1. Hg4ZnSe2Te3 (Imm2), neutral Se interstitial, 30-atom cell, from the pure elements: MACE-MPA-0 (machine-learned potential) E_form 0.8 eV
2. Cs2NaMnH6 (P-3m1), neutral Cs self-interstitial, 60-atom cell, from the pure elements: DFT-PBEsol E_form 1.0 eV